Formula; Case; Theory; Remark; Lower limit of log10 of the uptake rate on Ru(0001) over that on HfO2 (150 °C); Upper limit of log10 of the uptake rate on Ru(0001) over that on HfO2 (150 °C)
bare ruthenium(0001) versus amorphous HfO2, OH coverage 6.7 nm⁻²; "initial uptake of HfCl4 after the inhibitor trimethoxy(propyl)silane (100 Pa; a full layer wherever it stays), precursor at 10 Pa"; transition-state theory on optB88-vdW//r2SCAN+rVV10 (no better than guessing on published processes); "r2SCAN+rVV10 missed its lab check on sticking probabilities; first steps on ideal surfaces, not a film's selectivity; one patch of a glass that a learned potential made; the limits are for a further step that takes 1 s or no time; this approach missed its lab check on selectivity; uptake on Ru(0001) is rough"; -4.0; 0.1